Simulation summary

reduced-density amorphous InGaZnO<sub>4</sub> (ρ = 4.75 g cm⁻³), In atom (bonded to 4 O; to 5 O without the defect; 2.42 Å from the defect) at an O vacancy (charge +2; the missing O was bonded to 1 In, 1 Ga and 1 Zn; nearest metals In at 2.4 Å, Zn at 2.5 Å, Ga at 3.0 Å, Ga at 3.4 Å and Zn at 3.8 Å) / r²SCAN (remark: such values missed their lab check, which had only other elements; a learned potential made the glass; includes a lasting rearrangement of the glass) / QCC C_Q for In-115 391 MHz / η (EFG) 0.27